Calculated properties

## CsPrS2 (R-3m), (11-20) surface, 4.2 Å film
HSE06 hybrid DFT results
calculated bandgap energy: 3.84 eV

## BSe (Fmm2), sheet, thickness of 3 layers
HISS results
E_vac − E_VBM: 6.23 eV

## Y2Au2ZnHg2 (Cm)
r2SCAN meta-GGA results
density ρ: 11.41 g/cm^3
average nearest-neighbor distance ⟨d_NN⟩: 2.752 angstrom
a-axis lattice constant: 10.06 angstrom
b lattice parameter: 4.564 angstrom
cell length c: 6.877 angstrom
angle between the a and c axes of the conventional cell: 106.8 °

## LaPt(110) surface (Fm-3m), 16.8 Å thick
HSE06 hybrid DFT results
remark: doubtful: it includes the strain energy of another functional's geometry
surface energy σ: 1.01 J/m^2

## La2InGe2 (P4/mbm), Zr substituting for La, 6.25% Zr
r2SCAN meta-GGA results
a-axis lattice constant: 7.704 angstrom
cell length c: 4.397 angstrom
average of the 15 shortest interatomic distances from the doping site: 3.460 angstrom
relative variation of the volume per atom: -1.528 %

## Ir3Co (R-3m)
r2SCAN meta-GGA results
DOS within ~0.2 eV of E_F: 0.941 states/eV per atom
average electron speed at the Fermi level: 5.161 10⁵ m/s
degree of spin polarisation around E_F: -20.31 %
maximum local spin moment: 1.936 Bohr magnetons

## AuInSn (Cm), Zn(In) (site 2 of 4), 1/12 substitution
HISS results
DOS within ~0.4 eV of E_F: 0.302 states/eV per atom

## Ag7Cu2 (R-3), neutral Cu interstitial, 36-atom cell
r2SCAN meta-GGA results
remark: doubtful
DOS within ~0.4 eV of E_F: 0.237 states/eV per atom

## Ag5In (R3m), Sn(In), 1/4 substitution
DFT (PBEsol) results
remark: doubtful
DOS within ~0.4 eV of E_F: 0.252 states/eV per atom

## MoIrSi (Pnma), As substituting for Si, 1 in 8
r2SCAN meta-GGA results
substitutional energy: 1.27 eV

## Ti2SiMoC4 (P3m1)
WC results
DOS within ~0.4 eV of E_F: 0.316 states/eV per atom

## MoFeCo3 (P1)
r2SCAN+rVV10 results
DOS within ~0.4 eV of E_F: 0.846 states/eV per atom
degree of spin polarisation around E_F: -38.67 %
maximum local spin moment: 2.865 Bohr magnetons